First-principles data

| compound | symmetry | system | functional | remark | isotropic ⁶⁹Ga hyperfine coupling a [MHz] | axial ⁶⁹Ga hyperfine coupling b (A∥ = a + 2b) [MHz] |
|---|---|---|---|---|---|---|
| wurtzite gallium mononitride | - | pair made of a vacant N site and a Fe atom occupying a Ga lattice site, charge 0, spin 2, about Cs symmetry, nucleus: Ga with 4 N at 1.91 to 1.96 Å, 3.21 Å from the atom with the most spin, mean of 2 alike | DD-PBE0 on HSE06 geometries | the isotropic part lacks core polarization | 5.16 | 0.73 |
| β-gallium sesquioxide | C2/m, monoclinic | Fe atom occupying a Ga lattice site, charge 0, spin 5/2, on the Ga site with 6 O at a mean 2.00 Å, about Cs symmetry, nucleus: Ga with 6 O at 1.94 to 2.07 Å, 3.05 Å from the atom with the most spin, mean of 2 alike | DD-PBE0 on HSE06 geometries | the isotropic part lacks core polarization | 3.48 | 0.71 |